{"compound": "monoclinic InSbSn₂Te₅", "space_group": "No. 4", "system": "Cd-on-Sb substitution, 1 out of 4", "method": "BEEF-vdW", "remark": "doubtful: it includes the strain energy of another functional's geometry", "ΔE_sub [eV]": 0.15}
{"compound": "monoclinic Al₄Cu₄Ta₃W", "space_group": "No. 8", "system": "Ti-on-Ta substitution (next to 7 Al, 5 Cu, 1 Ta and 3 W), 1 out of 9", "method": "DFT-HSE06", "ΔE_sub [eV]": 0.13}
{"compound": "GeMgO₃ ilmenite", "system": "Ti-on-Ge substitution, 1 out of 8", "method": "DFT-HSE06", "remark": "doubtful: it includes the strain energy of another functional's geometry", "ΔE_sub [eV]": -4.17}
{"compound": "cubic Ba₂IrNbO₆", "space_group": "No. 225", "system": "Rb-on-Ba substitution, 1 out of 6", "method": "DFT-r2SCAN", "remark": "doubtful: two programs disagree under PBEsol", "ΔE_sub [eV]": 3.38}
{"compound": "tetragonal Hf₄IrPd", "space_group": "No. 124", "system": "Ni-on-Pd substitution, 1 out of 4", "method": "DFT-PBEsol", "ΔE_sub [eV]": 0.50}
{"compound": "tetragonal AlGa₃Sb₄", "space_group": "No. 115", "system": "In-on-Ga substitution (site 1 of 2), 1 out of 12", "method": "DFT-PBEsol", "ΔE_sub [eV]": 0.20}
{"compound": "wolframite-type MgMoO₄", "system": "Ga-on-Mo substitution, 1 out of 4", "method": "rMS-RPBEl", "remark": "doubtful: it includes the strain energy of another functional's geometry", "ΔE_sub [eV]": 6.72}
{"compound": "orthorhombic Ba₂Ga₄Pt₅", "space_group": "No. 69", "system": "Si-on-Ga substitution, 1 out of 12", "method": "DFT-PBEsol", "ΔE_sub [eV]": -0.17}
{"compound": "monoclinic BaP₃Pt₂", "space_group": "No. 14", "system": "Pd-on-Pt substitution (site 1 of 3), 1 out of 8", "method": "DFT-HSE06", "remark": "doubtful: it includes the strain energy of another functional's geometry", "ΔE_sub [eV]": 0.59}
{"compound": "monoclinic AsLa₄S₂Sn", "space_group": "No. 10", "system": "P-on-As substitution, 1 out of 4", "method": "PET-MAD-S 1.6 (machine-learned potential)", "ΔE_sub [eV]": 0.03}
{"compound": "tetragonal GaGeNaO₄", "space_group": "No. 82", "system": "Al-on-Ga substitution, 1 out of 5", "method": "DFT-HSE06", "remark": "doubtful: it includes the strain energy of another functional's geometry", "ΔE_sub [eV]": -3.03}
{"compound": "tetragonal ClHgIn", "space_group": "No. 139", "system": "Pb-on-In substitution, 1 out of 10", "method": "OFR2", "remark": "doubtful: it includes the strain energy of another functional's geometry", "ΔE_sub [eV]": 0.37}
{"compound": "monoclinic As₃Ga₇P₄", "space_group": "No. 8", "system": "Ge-on-As substitution (site 2 of 3), 1 out of 9", "method": "DFT-PBEsol", "ΔE_sub [eV]": 1.18}
{"compound": "orthorhombic Cu2GeSe3", "space_group": "Imm2", "system": "Li substituting for Ge, 1 in 5", "method": "rev-vdW-DF2", "remark": "doubtful: it includes the strain energy of another functional's geometry", "ΔE_sub [eV]": -1.11}
{"compound": "monoclinic HfN₅Ti₅", "space_group": "No. 12", "system": "W-on-Hf substitution, 1 out of 4", "method": "GAM", "remark": "doubtful: it includes the strain energy of another functional's geometry", "ΔE_sub [eV]": 3.53}
{"compound": "orthorhombic Pb₂SeTe", "space_group": "No. 25", "system": "S-on-Se substitution, 1 out of 8", "method": "r²SCAN-L", "remark": "doubtful: it includes the strain energy of another functional's geometry", "ΔE_sub [eV]": 0.10}
{"compound": "MgCu2SiSe4", "space_group": "Pmn21", "system": "Sb substituting for Se (site 1 of 3), 1 in 16", "method": "DFT-r2SCAN", "ΔE_sub [eV]": 2.05}
{"compound": "stannite CdCu₂SiTe₄", "system": "Ag-on-Cu substitution, 1 out of 8", "method": "DFT-HSE06", "remark": "doubtful: it includes the strain energy of another functional's geometry", "ΔE_sub [eV]": 0.19}
{"compound": "tetragonal CuPd₉Zr₂", "space_group": "No. 123", "system": "Hf-on-Zr substitution, 1 out of 4", "method": "rev-vdW-DF2", "remark": "doubtful: it includes the strain energy of another functional's geometry", "ΔE_sub [eV]": -0.27}
{"compound": "tetragonal Ag₂AlTe₄Zn", "space_group": "No. 82", "system": "Ge-on-Al substitution, 1 out of 4", "method": "DFT-r2SCAN", "ΔE_sub [eV]": 0.87}
{"compound": "monoclinic Ge₂Si₅Sn₅", "space_group": "No. 6", "system": "Pb-on-Sn substitution (next to 1 Ge and 3 Sn), 1 out of 10", "method": "optB88-vdW", "remark": "doubtful: it includes the strain energy of another functional's geometry", "ΔE_sub [eV]": 0.53}
{"compound": "Ba2Au4AgSi3", "space_group": "C222", "system": "As substituting for Si (5-fold site), 1 in 9", "method": "DFT-r2SCAN", "ΔE_sub [eV]": -0.73}
{"compound": "hexagonal β-CCuNS", "system": "Ca-on-Cu substitution, 1 out of 8", "method": "DFT-r2SCAN", "ΔE_sub [eV]": -0.72}
{"compound": "trigonal Al₃As₂InP₂", "space_group": "No. 156", "system": "S-on-P substitution (next to 1 Al and 3 In), 1 out of 18", "method": "DFT-HSE06", "remark": "doubtful: it includes the strain energy of another functional's geometry", "ΔE_sub [eV]": 0.49}
{"compound": "chalcopyrite As₂SiZn", "system": "Mg-on-Zn substitution, 1 out of 10", "method": "DFT-HSE06", "ΔE_sub [eV]": -0.37}
{"compound": "LaScIn", "space_group": "P4/nmm", "system": "Zn substituting for In, 1 in 8", "method": "DFT (LDA)", "remark": "doubtful: it includes the strain energy of another functional's geometry", "ΔE_sub [eV]": 0.70}
{"compound": "monoclinic GaIn₇Se₄Te₄", "space_group": "No. 6", "system": "P-on-Te substitution (site 1 of 4), 1 out of 8", "method": "DFT (LDA)", "remark": "doubtful: it includes the strain energy of another functional's geometry", "ΔE_sub [eV]": 1.08}
{"compound": "trigonal Cd₈SSe₇", "space_group": "No. 156", "system": "In-on-Cd substitution (site 7 of 8), 1 out of 24", "method": "PET-OMat-S (machine-learned potential)", "ΔE_sub [eV]": 0.46}
{"compound": "tetragonal Au₂MnPd₉", "space_group": "No. 123", "system": "Ni-on-Au substitution, 1 out of 8", "method": "r²SCAN+rVV10", "remark": "doubtful: it includes the strain energy of another functional's geometry", "ΔE_sub [eV]": 0.44}
{"compound": "trigonal HgMgTe₂", "space_group": "No. 156", "system": "Li-on-Mg substitution, 1 out of 9", "method": "DFT-PBEsol", "ΔE_sub [eV]": 0.68}
{"compound": "4H-S₂Sn", "space_group": "No. 186", "system": "Ag-on-Sn substitution, 1 out of 8", "method": "PBEsol+D3", "remark": "doubtful: it includes the strain energy of another functional's geometry", "ΔE_sub [eV]": 2.69}
{"compound": "Ag2In", "space_group": "P-6m2", "system": "Al substituting for In (site 1 of 3), 1 in 16", "method": "DFT-r2SCAN", "ΔE_sub [eV]": 0.05}